{"compound": "Mo(110)-(2×1) with 0.5 ML of O in threefold hollow sites", "system": "surface Mo atom (bonded to 2 O and 10 Mo, and to O of the adsorbate; 1.1 Å below the adsorbate-free surface's top heavy atom) beside reacted MeSO3H (split into CH3O3S (on Mo) and H (on O)), θ = 0.89 nm⁻²", "method": "r2SCAN+rVV10", "remark": "other products may be lower", "distance from Mo to its nearest bonded O neighbour [Å]": 2.04, "longest Mo–O bond length [Å]": 2.07, "minimum Mo–Mo bond length [Å]": 2.58, "largest bonded Mo–Mo distance [Å]": 3.21, "Mo(surface)-O(adsorbate) bond distance [Å]": 2.34}